First-principles data

| Crystal | Space group | System | Theory | Remark | Result |
|---|---|---|---|---|---|
| CdTe | - | vanadium hopping between interstitial positions, q=+2, unpaired electrons: 3 | r2SCAN | The search reached its limit of time before it had tried every likely hop, so a lower path is likelier than usual; By the program's test, r2SCAN's top is a crossing of two electronic states, and not a smooth saddle | energy barrier for three-dimensional migration 0.81 eV |
| (0 0 1)-oriented Y$_3$Cu$_4$Si$_4$ surface | Immm | top layer Y, then 2 Cu | r2SCAN | - | workfunction 2.62 eV |
| zincblende Ge$_{0.5}$Si$_{0.5}$ | - | Ru substituting for Si, in the growth limit that most favours this defect | r²SCAN with HSE06 band edges | further charges may be stable | charge-state 0 formation energy (E$_F$ at the VB maximum) 2.97 eV; charge-state -1 formation energy (E$_F$ at the VB maximum) 3.93 eV; charge-state -2 formation energy (E$_F$ at the VB maximum) 5.30 eV |
| β-Ga2O3 | C2/m | S on O's site next to a vacancy of Ga | HSE06 | S_O–v_Ga(+3) can rearrange into a lower defect; S_O–v_Ga can rearrange into a lower defect | total magnetization for charge state q = +3 0 μB |
| β-Si$_3$N$_4$ | - | C substituting for Si | DD-RSH-CAM | - | no-phonon line energy for hole trapping by the defect in charge state -1 4.91 eV; E$_{rel}$ (h⁺ capture at q = -1) 1.63 eV; average vibrational quantum for hole capture by a center of charge -1 70 meV; S (Huang–Rhys, lower bound) for h⁺ capture at q = -1 23.3; crossing-point barrier for nonradiative multiphonon hole capture by the center in charge state -1 1.65 eV; vertical emission energy for radiative hole capture by the -1 state 3.28 eV |
| (1 0 0)-oriented Nb$_3$Rh surface | Pm$\bar{3}$n | top layer Nb$_2$Rh, then Nb | r2SCAN | - | workfunction 4.31 eV |
| columbite MgNb$_2$O$_6$ | - | F substituting for O, Wyckoff 8d, x = 0.08, y = 0.12, z = 0.59 | r²SCAN with HSE06 band edges | - | number of unpaired spins in charge state +1 0.00; number of unpaired spins in charge state 0 1; number of unpaired spins in charge state -1 0.00 |
| high-pressure clinoenstatite (MgSiO$_3$) | - | interstitial O | HSE06 | further charges may be stable | trap level E$_t$ − E$_v$ (+1/0) 0.62 eV; trap depth E$_c$ − E$_t$ (+1/0) 6.01 eV; trap level E$_t$ − E$_v$ (0/-2) 2.90 eV; trap depth E$_c$ − E$_t$ (0/-2) 3.74 eV |
| magnesiochromite (MgCr$_2$O$_4$) | - | (1 0 0) slab, top layer a half layer of Cr, then 2 O | r²SCAN+U | - | sphere-integrated magnetisation of the outermost chromium atoms 2.05 μB |
| Sr2CoTaO6 | Fm-3m | F on O's site | HSE06 | - | trap level E$_t$ − E$_v$ (+1/0) 2.54 eV; trap depth E$_c$ − E$_t$ (+1/0) 1.44 eV |
| (1 0 1)-oriented CaGa$_4$ surface | I4/mmm | top layer a half layer of Ca, then Ga | r2SCAN | - | shift of the outer Ca atoms toward the vacuum, relative to the slab midplane -0.50 Å |
| (2 0 $\bar{1}$)-oriented Ge$_2$SiAs$_3$ surface | C2/m | top layer As, then As and As | r²SCAN+rVV10 | - | calculated band gap at the surface 0.77 eV |
| ordered W$_{0.5}$Mo$_{0.5}$Se$_2$ | P$\bar{6}$m2 | H interstitial, in the growth limit that most favours this defect | r²SCAN+rVV10 with HSE06 band edges | further charges may be stable | charge-state +1 formation energy (E$_F$ at the VB maximum) 0.89 eV |
| (1 1 0)-oriented antifluorite Li$_2$Se surface | - | top layer a half layer of Li$_2$Se, then Li$_2$Se, from the bulk band edges | r2SCAN | - | conduction band minimum below the vacuum level 1.90 eV |
| ZrTiGe$_2$Te$_2$ | P4mm | - | r²SCAN+rVV10 | - | exfoliation energy (E$_{exf}$) 28.9 meV Å⁻²; energy cost per atom of exfoliating a layer 66 meV atom⁻¹; monolayer DOS at E$_F$ 0.27 per eV per atom; monolayer band overlap 0.67 eV; vacuum level shift ΔE$_{vac}$ across the layer 0.19 eV |
| SnTe$_3$O$_8$ | Ia$\bar{3}$ | Sn-on-Te antisite, in the growth limit that most favours this defect | r²SCAN with HSE06 band edges | further charges may be stable | formation energy for E$_F$ in the middle of the band gap 2.64 eV |
| NaAu(IO$_3$)$_4$ | P1 | Na vacancy, in equilibrium with the competing phases the host would decompose into | r²SCAN with HSE06 band edges | - | charge-state +1 formation energy (E$_F$ at the VB maximum) 1.54 eV; charge-state 0 formation energy (E$_F$ at the VB maximum) 1.82 eV; charge-state -1 formation energy (E$_F$ at the VB maximum) 2.90 eV |
| SiO2 | - | B migration by the interstitial mechanism, α-quartz, charge -1 | r2SCAN | The r2SCAN search in the smaller supercell gave a path whose top lies 0.4 eV above this path's highest saddle in that same cell; this method missed its lab check | migration barrier in all three dimensions 2.51 eV |
| Ag3Sn2Ge3P6 | I-43m | (110) surface, ending in 2 Ag over Ge2P3, from the bulk band edges | r2SCAN | - | conduction band minimum below the vacuum level 4.41 eV |
| Sr$_5$V$_3$O$_{12}$F | P6$_3$/m | neutral O vacancy, 12i site at (0.09, 0.34, 0.57), O-rich conditions | r2SCAN | - | formation energy 5.38 eV |
| BaGe2F6 | C2/c | (11-1) surface, ending in F over F (out of GeF), Ge (out of GeF) and F, from the bulk band edges | HSE06 | - | conduction band minimum below the vacuum level 1.44 eV |
| (0 0 1)-oriented MnFeGa surface | Pnma | top layer Mn, then Ga | r2SCAN | - | surface formation energy 1.67 J m⁻² |
| ordered InAs$_{0.5}$P$_{0.5}$ | I$\bar{4}$2d | As vacancy | r²SCAN+rVV10 with HSE06 band edges | further charges may be stable | photoluminescence linewidth at room temperature for recombination of a valence-band hole with the defect in charge state -1 0.26 eV |
| stannite Ag$_2$CdGeSe$_4$ | I$\bar{4}$2m | H interstitial | r²SCAN+rVV10 with HSE06 band edges | - | trap level E$_t$ − E$_v$ (+1/0) 0.86 eV; trap depth E$_c$ − E$_t$ (+1/0) 0.01 eV |